DFT results

We ran harmonic transition-state theory on r2SCAN+rVV10//rev-vdW-DF2 on the reaction SiH3CH3* → SiH2CH3* + H* on Si-terminated C54-TiSi2(111) precovered with 8.8 Br per nm² (1.36 nm² cell) (remark: the same calculation in rev-vdW-DF2 missed its lab check on clean surfaces' barriers; the layer has a lower arrangement that the search missed; the surface itself rearranges; the search may have missed a lower arrangement of the layer; may include a further rebuilding of the surface; the layer is metastable) and found that its log10 of the reaction probability per collision from the gas (300 °C, if the layer doesn't block it) is -10.5.
When the polar Pca2₁ phase of HfO2 with 6.25 cat.% Er and compensating vacancies on 1.56% of O sites (on a (111) polar-phase template at -2% epitaxial strain, in its own energetically favored orientation, one Hf30Er2O63 quasirandom configuration) is calculated with r2SCAN (remark: not checked against measurements), the shortest edge of the pseudocubic cell is 5.022 Å, the middle edge of the pseudocubic cell is 5.055 Å and the longest edge of the pseudocubic cell is 5.210 Å.
We ran r2SCAN ΔSCF on r2SCAN+rVV10 geometries on a Sn atom (in C6H18N3Sn; bonded to 3 N, and to O of the surface) of the adsorbed product of the step O-H* + Sn(NMe2)4 → O-Sn(NMe2)3* + HNMe2 on Ge(100)-(2×1), with one OH and one H on each dimer, and every OH on the same side of the row (coverage 0.78 per nm²) (remark: not checked against measurements; the product may have lower forms; less sure, as electrons probably drifted into a level that the hole pulls down) and found that its core-level Sn 3d5/2 binding-energy shift (relative to Sn bonded to 4 N in gaseous Sn(NMe2)4) is -0.30 eV and its final-state (screening) part of the Sn 3d5/2 shift (relative to Sn bonded to 4 N in gaseous Sn(NMe2)4) is -1.15 eV.
We ran r2SCAN+rVV10//rev-vdW-DF2 on the dissociation of adsorbed Si3H8 into adsorbed SiH3SiHSiH3 and H on the Ni-covered, Si-terminated NiSi2(111) surface (15.6 Ni nm⁻²) (supercell area of 1.15 nm²) (remark: the same calculation in rev-vdW-DF2 missed its lab check on clean surfaces' barriers; the surface itself rearranges; an adsorbate has partly split; an adsorbed state may be short-lived; the barrier may be far too high, as the path may not begin at the reactant's lowest pose) and found that its reverse activation barrier from the separately adsorbed products is 0.46 eV.
When the first saddle point on the reaction path for Ti–O bond rupture by HCl in water-solvated Ti(OH)3-OTi(OH)3 (cluster model for TiO2) (3 further explicit waters, etchant at 1 mol/L, its parts already together, a path on which the metal first binds the new group; at this point: Ti-Cl forms) is calculated with B3LYP-D4/C-PCM, the magnitude of the imaginary frequency is 78 cm-1.
When H3PO4-mediated Ga–Sb bond scission in the GaSb model cluster Ga(OH)2(H2O)-SbH2 in water (3 additional explicit water molecules, 1 M etchant, pathway in which the metal first binds the incoming group) is calculated with ωB97M-V/SMD//B3LYP-D4 (remark: this method missed its lab check; in ωB97M-V/SMD it lies below a neighboring minimum, so is no barrier from that side; the vibrations don't confirm a saddle; includes the metal's uptake of water; the metal may hold too few waters), the Gibbs energy of the third transition state relative to the separated reactants (Ga-Sb breaks, 25 °C) is 12.2 kJ/mol.
We ran PBEsol on a 3-atom Zn cluster on the β-Si3N4(10-10) surface with NH2 and NH groups at 4.5 and 4.5 per nm², respectively (no chemical reaction with the support) (remark: the same calculation in r2SCAN+rVV10 missed its lab check; may include a change of the surface itself) and found that its energy of the heaped or upright form less the flat-lying form is 0.21 eV.
We ran HSE06 on Cr on Sn's site in rutile SnO2 (P42/mnm) (charge 0, spin 1, about D2h symmetry, nucleus: Sn with 6 O at 2.05 to 2.11 Å, 3.68 Å from the atom with the most spin, mean of 4 alike) (remark: the isotropic part lacks core polarization) and found that its isotropic ¹¹⁹Sn hyperfine coupling a is -29.4 MHz and its axial ¹¹⁹Sn hyperfine coupling b (A∥ = a + 2b) is -1.94 MHz.
We ran r2SCAN + T-matrix and Boltzmann transport on Cr_C in 4H-CSi (4H, C(k) site, q = 0, 2 unpaired spins, Cr relaxes off-site to a geometry resembling Cr_i–V_C, n_def = 1×10²⁰ cm⁻³) (remark: this method missed its lab check; leaves out scattering by the defect's spin or reorientation) and found that its mean phonon-defect scattering rate (2 THz) is 0.64 ns⁻¹, its mean phonon-defect scattering rate (3 THz) is 4.2 ns⁻¹, its mean phonon-defect scattering rate (4 THz) is 23 ns⁻¹, its mean phonon-defect scattering rate (6 THz) is 360 ns⁻¹, its mean phonon-defect scattering rate (8 THz) is 210 ns⁻¹ and its mean phonon-defect scattering rate (12 THz) is 170 ns⁻¹.
We ran rev-vdW-DF2 on the reaction CHCCCHCHO* + O* → CHCCCHCO* + OH* on the Rh(100) surface (remark: not checked against measurements) and found that its reaction energy (each species adsorbed separately) is -0.44 eV.
When the P_Si–B_Si pair in α-quartz O2Si (net magnetization 1 μB (q = -1), 0 μB (q = -2), metastable geometry for q = -1) is calculated with HSE06 + one-dimensional multiphonon theory (remark: one charge is never the lowest (negative U); the pair isn't bound at some charges; one vibration describes it poorly; the repulsion is overstated; such values missed their lab check badly, and real capture can be far faster), the direct multiphonon capture cross-section at 300 K (electron capture at charge -1) is 3.5e-21 cm², the direct multiphonon capture cross-section at 150 K (electron capture at charge -1) is 1.7e-23 cm², the direct multiphonon capture cross-section at 450 K (electron capture at charge -1) is 4.8e-20 cm², the direct multiphonon capture coefficient at 300 K (electron capture at charge -1) is 5.8e-14 cm³/s and the activation energy of the capture cross-section near 300 K (electron capture at charge -1) is 0.18 eV.
When an O atom (bonded to 5 Zn at 2.01 to 2.20 Å) in amorphous InZnO_x (In/Zn = 1/2) (sample 3, generated by quenching, no defect introduced) is calculated with LAK on r2SCAN geometries (remark: such values missed their lab check; a learned potential made the glass), the quadrupole coupling C_Q of ¹⁷O is 2.44 MHz.